crystal	symmetry	case	method	result
AgP2F12	-	As on the P site in a sheet, sublattice concentration 1/6	r2SCAN+SOC	vacuum work function 9.82 eV
FeRh4ZnIn2	P4/mmm	-	PBEsol	D(E) averaged from about 0.4 eV below to about 0.4 eV above E_F 0.455 states/eV per atom; spin polarization P close to the Fermi level -40.32 %; largest local spin magnetic moment μ_spin 3.284 Bohr magnetons